Calculated properties

## non-crystalline SiO2 with 4.1 surface OH per nm², reaction O-H* + HfCl4 → O-HfCl3* + HCl (first ligand exchange), periodic surface cell, 1.45 nm²
HSE06-D3(BJ)//r2SCAN+rVV10 results
remark: not checked against measurements; one patch of a glass that a learned potential made; the reference surface relaxed to a lower form
adsorption energy before reaction (negative if bound): -1.34 eV
reaction energy (from the separated reactants to the separated products): -0.58 eV
reaction energy (from the separated reactants to the adsorbed products, before desorption): -0.91 eV
desorption energy of the gaseous product: 0.33 eV